tetragonal Sr₂HfRuO₆ [I4/m], +0.8% strain applied along the [100] axis by PBEsol -> V/N 12.7 Å^3/atom
monoclinic YGa₅N₆ [P2/m] by PET-OMAD-S (machine-learned potential) (remark: without LO-TO splitting) -> highest Γ-point phonon frequency 663 cm^-1